Calculated properties

compound; symmetry; system; functional; remark; result
Sn2ZrS3Se3; No. 156; +0.75% uniaxial strain along [11-20]; rVV10; -; "total energy per atom referenced to zero strain 0.416 meV per atom; σ (uniaxial, tension positive) 0.704 GPa"
AlAg2NaCl6; No. 146; -; GW (G₀W₀@r2SCAN); -; calculated band gap 5.12 eV
SnAgCsCl6; No. 149; -; LDA; -; effective mass of electrons 0.93 m_e
GaV2; No. 139; -; r2SCAN+D3(BJ); -; ΔH_f -0.26 eV per atom
ordered Hf0.5Zr0.5S2; No. 10; -1% uniaxial strain along [010]; rVV10; -; lowest zone-centre optic mode frequency (negative when imaginary) 21.01 cm⁻¹
MoCs2F5; No. 123; -0.75% biaxial strain in the (001) plane; PET-OMat-S (machine-learned potential); not the ground state; "total energy per atom referenced to zero strain 0.291 meV per atom; average in-plane stress (tensile positive) -0.256 GPa"
In2AgZr; No. 123; -; r2SCAN; -; atomic volume 20.8 Å3/atom
ZnSr2SbAs; No. 36; -; PBEsol; -; ΔH_f -0.90 eV per atom
Ta3W4Mo; Pmm2; -; r2SCAN+rVV10; doubtful: it includes the strain energy of another functional's geometry; ΔH_f 0.08 eV per atom
Sn3NiSr; No. 42; -; HSE06; -; N(E) within ~0.4 eV of E_F 0.300 states/eV per atom
Li3PTeSe3; No. 8; +1.5% biaxial strain in the (100) plane; HSE06; -; calculated lowest direct band-gap energy E_dir 2.571 eV
InSn; Pm-3m; -; rVV10; doubtful: it includes the strain energy of another functional's geometry; ΔH_f 0.06 eV per atom